Calculations on CdHgZnS3 [P3m1] (-2.4% biaxial strain in the (0001) plane) with GGA-PBEsol yield a strain-induced change in total energy of 9.161 meV/atom and a mean in-plane normal stress in the tension-positive convention of -2.546 GPa. With PET-OMat-S (machine-learned potential), we obtain for Pb6S3Se2Te [P2/m] (-3% uniaxial strain along [100]) a strain-induced change in total energy of 3.599 meV/atom and a longitudinal stress in uniaxial tension (+) or compression (−) of -1.274 GPa.